First-principles data

r2SCAN gives an O atom (bonded to 1 In, 1 Ga and 2 Zn; 2.79 Å from the defect) at an O vacancy holding one H (charge -1; as H on metal; the missing O was bonded to 2 Ga and 2 Zn; nearest metals Ga at 1.6 Å, Zn at 1.7 Å, Zn at 2.0 Å, Ga at 2.5 Å and Zn at 3.4 Å) in melt-quenched amorphous InGaZnO<sub>4</sub> (quench rate 3 K/ps) (remark: such values missed their lab check; a learned potential made the glass; it may ionize in a larger cell; metals trap two of the electrons, and in HSE06 such forms are almost never as stable as charge +1; the sign means little, as η is near 1) a ¹⁷O quadrupole coupling C_Q (eQV_zz/h) of 2.52 MHz and a quadrupolar asymmetry parameter η<sub>Q</sub> of 0.93. r2SCAN with semicore states predicts that an O atom (bonded to 1 In and 2 Ga at 1.84 to 2.28 Å) in amorphous 1:4:1 indium-gallium-zinc oxide (defect-free, quenched sample 4) (remark: such values missed their lab check; a learned potential made the glass) has a ¹⁷O quadrupole coupling C_Q (eQV_zz/h) of 5.17 MHz.